Cu24MgAl7S32 (space group Cm) / DFT (r2SCAN) / polarised reflectance contrast ΔR at 555 nm 1 points
Cu5S2Cl3 (space group C2) / DFT (r2SCAN) / polarised reflectance contrast ΔR at 555 nm 4 points
Y15Bi4Mg5AsSe15 (space group Pmm2) / r2SCAN+rVV10 / polarised reflectance contrast ΔR at 555 nm 1 points
Sc4SbSeBr4 (space group P2/c) / DFT (r2SCAN) / polarised reflectance contrast ΔR at 555 nm 5 points